DFT results

| Formula | Space group | Case | Theory | Remark | Result |
|---|---|---|---|---|---|
| NbN | P-6m2 | In on N's site | RPBE on r²SCAN geometries | not checked against measurements | dissolution energy of In with bulk In and N2 as reference states 11.57 eV |
| SiOₓ (amorphous, x = 1.75, cell formula Si40O70) | - | reaction Si-Si + HCl → Si-Cl + H-Si of one molecule with one Si-Si bond, bond length 2.3 Å (site chosen for a low product energy), attacked Si bonded to 3 O and 1 Si, leaving Si bonded to 3 O and 1 Si, angles to the bond 110°, 110° and 111° | r²SCAN+rVV10 | this method missed its lab check on reaction energies; the glass is a bond-switching model | free energy change of the reaction at 25 °C with every gaseous species at 1 bar -0.40 eV; free energy change of the reaction at 400 °C with every gaseous species at 1 bar 0.21 eV; free energy change of the reaction at 900 °C with every gaseous species at 1 bar 0.99 eV |
| 4H-SiC | P63mc | interstitial Mo, 4H polytype, charge +1, spin 1/2, about C3v symmetry, nucleus: Si with 4 C at 1.78 to 2.06 Å and 1 Mo at 2.19 Å, 2.19 Å from the atom with the most spin, mean of 3 alike | HSE | the isotropic part lacks core polarization | Fermi-contact hyperfine coupling a for silicon-29 14.4 MHz; axial spin-dipolar term b of the ²⁹Si A-tensor (A∥ = a_iso + 2b) -1.40 MHz |
| theta-aluminum(III) oxide | C2/m | point defect Si_{Al}, charge 0, spin 1/2, on the Al site with 4 O at a mean 1.77 Å, about C1 symmetry, nucleus: O with 3 Al at 1.77 to 1.85 Å, 3.22 Å from the atom with the most spin | DD-PBE0 on HSE06 geometries | this charge is never the stable one | a_iso(¹⁷O) -44.9 MHz; ¹⁷O anisotropic hfi parameter (A∥ − a)/2 -4.00 MHz; e²qQ/h for ¹⁷O 2.88 MHz; site spin magnetisation (Voronoi-cell integration) 0.037 electrons |
| Ge4Se3S | P-1 | I on Se's site, an ordered alloy, on the 2i site with 3 Ge neighbours at a mean 2.57 Å | DD-RSH-CAM | - | dNN(I–Ge) at q = +1 2.84 Å; I off-site displacement, q = +1 0.02 Å; dNN(I–Ge) at q = -1 2.96 Å; I off-site displacement, q = -1 0.11 Å |
| the gas-phase dissociation AsH(NEt2)2⁻ → AsH(NEt2)⁻ + NEt2 | - | - | ωB97M-V//ωB97X-D3(BJ) | not checked against measurements; the ion is at best metastable | energy of dissociation at 0 K 0.70 eV |
| Ba-doped antipolar orthorhombic Pbca ZrO2 with 6.25% Ba on the cation sites and 3.12% charge-compensating O vacancies on the O sites | - | polar-phase (001) in-plane lattice, ε∥ = +2%, this phase in its lowest-energy epitaxial orientation, single quasirandom Zr30Ba2O62 supercell | DFT-LDA | not checked against measurements | theoretical E_gap (counting any defect levels) 3.7 eV |
| inward migration of atomic nitrogen at the (10-11) surface of ruthenium | - | 7 N adatoms per cell (10.6 per nm²), the least tightly bound one going from its lowest-energy absorbed state up to 2.15 Å deep to the lowest-energy one 2.15–4.3 Å deep, the rest staying on the surface | RPBE on rescaled rev-vdW-DF2 geometries | not checked against measurements | overall ΔE‡ (no ZPE correction) 1.38 eV |
| Si–Si bond breaking by HF attack on SiH2(SiH3)-SiH3 in water (cluster model for Si) | - | 1 extra explicit H2O, 1 M etchant, associative mechanism | LC-ωPBE-D3(BJ)/SMD//B3LYP-D4 | this method missed its lab check; a structure keeps a stray imaginary mode | G(adduct intermediate) − G(separated reactants) at 25 °C 146.1 kJ mol⁻¹ |
| rutile GeO2 | P42/mnm | interstitial Zn, in the lowest form on its migration path | HSE | not checked against measurements | lowest of the three principal elastic dipole components, charge +2, Fermi level pinned to the VBM (positive = lattice dilation) 10.0 eV; median eigenvalue of Pij for q = +2 and EF = Ev (positive = lattice expansion) 25.2 eV; largest principal value of the elastic dipole tensor in charge state +2 with the Fermi level at the VBM (positive for lattice expansion) 33.4 eV |
| Cl⁻ formation from gaseous NbCl5(C2H4) by electron-induced ion-pair dissociation, leaving NbCl4(C2H4)⁺ | - | - | ωB97M-V//ωB97X-D3(BJ) | not checked against measurements | 0 K thermochemical threshold energy 6.87 eV |
| (100) surface of LiF | - | ligand transfer F* + SiHCl(CH3)2 → H* + SiFCl(CH3)2, which hands H to a top Li atom (originally bonded to 5 F), 1.18 nm² slab cell | rev-vdW-DF2//r²SCAN+rVV10 | not checked against measurements; a surface atom is also pulled from its site | reaction energy with products still adsorbed, relative to the separated reactants 2.29 eV |
| Mo2C | Pbcn | Mg migration by the vacancy mechanism, on Mo's site, paired with a vacancy of Mo, axes a < c < b | optB86b-vdW on r²SCAN geometries | not checked against measurements; activation energies built on it missed their lab check | migration barrier within the (010) plane 2.83 eV; Em (3D), upper bound 2.84 eV; maximum saddle-point energy of the dopant-moving jumps, with the lowest dopant–vacancy pair as zero 1.05 eV |
| diplatinum silicide (Pt2Si) | I4/mmm | isolated [001] nanowire with a diameter of 0.45 nm, made, longitudinal transport at 300 K, one 6-atom Pt4Si2 unit per period | PBEsol + non-self-consistent spin-orbit coupling on rescaled r²SCAN geometries | not checked against measurements; partly reconstructed from the ideal cut | conductance in the ballistic limit (Fermi energy shifted by -0.2 eV) 0.999 G₀; conductance in the ballistic limit (Fermi energy shifted by -0.1 eV) 0.946 G₀; conductance in the ballistic limit (Fermi energy shifted by +0.1 eV) 0.976 G₀; conductance in the ballistic limit (Fermi energy shifted by +0.2 eV) 1.50 G₀ |
| gaseous C6H18AsCl2NSi2 (SMILES C[Si](C)(C)N([As](Cl)Cl)[Si](C)(C)C) | - | from the crystal with space group P-1, 2 formula units per primitive cell | rev-vdW-DF2 | - | dipole moment μ 3.81 D; lowest harmonic frequency 28 cm-1; As-Cl bond length (avg.) 2.248 Å; As-N bond length (avg.) 1.840 Å; Si-N bond length (avg.) 1.788 Å; Si-C bond length (avg.) 1.878 Å |
| amorphous InGaZnO4 surface with 6.9 OH groups per square nanometer | - | reaction O-SnCl3* + H2O → O-SnCl2(OH)* + HCl (co-reactant's ligand exchange; following O-H* + SnCl4 → O-SnCl3* + HCl; the grafted Sn is bonded to one O and one OH of the surface), A_cell = 1.16 nm² | r²SCAN+rVV10 | one patch of a glass that a learned potential made | shift in the cell's dipole toward the vacuum after the step and purge of any gaseous product, referenced to the pre-step surface 0.33 e Å |
| ruthenium monosilicide (RuSi) | Pm-3m | V_Si–He complex, He adjacent to 8 Ru and 6 Si | PBEsol on rescaled r²SCAN geometries | not checked against measurements | Eb of interstitial He to the vacancy (no ZPE, Eb > 0 for attraction) 4.42 eV; He–vacancy binding energy (relative to interstitial He, positive for attraction, with r2SCAN ZPE correction) 4.45 eV |
| IrSi | Pnma | Y migration by the vacancy mechanism, on Ir's site, paired with a vacancy of Ir, axes b < a < c | r²SCAN | not checked against measurements; the whole cell distorts, so it may depend on the cell's size; an upper bound; activation energies built on it missed their lab check | activation energy for migration in the [010] direction 2.42 eV; upper bound on Em for in-plane migration in (001) 3.09 eV; Em (3D), upper bound 3.44 eV |
| Cu diffusion along the Σ19 (331)[1-10] symmetric tilt grain boundary in fcc Al | - | - | r²SCAN | this method missed its lab check | diffusion activation energy along [1-10], including any defect formation 0.19 eV; diffusion activation energy along [11-6], including any defect formation 1.32 eV; activation energy difference relative to bulk diffusion, along the easiest direction -1.20 eV; activation enthalpy of s·δ·Dgb relative to volume diffusion, lowest-energy direction -1.54 eV |
| clean GaAs(110) slab | - | surface As atom (bonded to 3 Ga, and to Ti of the adsorbate; 0.3 Å below the adsorbate-free surface's top heavy atom) beside the adsorbed product of the step TiCl4 → TiCl3* + Cl*, coverage 0.74 × 10¹⁴ cm⁻² | r²SCAN ΔSCF on r²SCAN+rVV10 geometries | its lab check passed, but had no case like this; its calibration, in a metal, may not carry over; the product may have lower forms | As 3d5/2 BE (vs. E_vac of the adsorbate-free surface, one-point calibration to experiment) 45.94 eV |
| clean Cu(110) + 8.4 Cl/nm² | - | recoil ejection of CuCl from the surface, CuCl incl. shared ligands, outward surface-normal recoil of 5.587 eV (one trajectory), 7 Cu-Cu, 1 Cu-Cl, 2 Cl-Cu surface bonds, Cu 1.82 Å below the top atom, 0.72 nm² cell, 0 K | r²SCAN molecular dynamics | - | Ek of CuCl normal to the surface (t = 141.97 fs) 1.78 eV; Ek of CuCl normal to the surface (t = 167.93 fs) 1.38 eV; Ek of CuCl normal to the surface (t = 203.66 fs) 0.93 eV; Ek of CuCl normal to the surface (t = 243.84 fs) 0.71 eV |
| InSb (space group F-43m) doped with 9.0×10²⁰ cm⁻³ Te occupying 6.25% of the Sb sublattice | - | without spin-orbit coupling, r2SCAN+rVV10 cell size and shape kept as before doping, periodically spaced neutral dopants | HSE06 on r²SCAN geometries | not checked against measurements | band velocity at the Fermi surface normalized to the undoped band's (corrected for the dopant array's band folding) 0.98; Bloch character of the unfolded band at the Fermi energy 95 %; Te character of the band at the Fermi surface 4.1 %; projected weight of the undoped band on the atom to be replaced, at the Fermi surface 3.0 % |
| the reaction SiN(CH3)2* + H* → HN(CH3)2* + Si* on Ni/Si-terminated NiSi(010) (axes b < a < c) | - | - | harmonic transition-state theory on rev-vdW-DF2 | this method missed its lab check on barriers; the saddle is only one stage's, and another may be higher; DFT didn't follow the whole path | log10 of the forward rate constant in s⁻¹ at 200 °C, per site at unit coverages -3.2; log10 of the forward rate constant in s⁻¹ at 300 °C, per site at unit coverages -0.3; log10 of the forward rate constant in s⁻¹ at 400 °C, per site at unit coverages 1.8; log10 of the reverse rate constant in s⁻¹ at 300 °C, per site at unit coverages 2.8 |
| gallium monophosphide (GaP) | - | N_{P}-V_{P} associate, charge 0, spin 1/2, about C1 symmetry, nucleus: Ga with 1 N at 2.03 Å and 3 P at 2.38 to 2.40 Å, 3.39 Å from the atom with the most spin | PBEsol on HSE06 geometries | this charge is never the stable one; the isotropic part lacks core polarization | gallium-69 contact hyperfine constant 107 MHz; anisotropic part (A∥ − a_iso)/2 of the ⁶⁹Ga hyperfine interaction 4.69 MHz |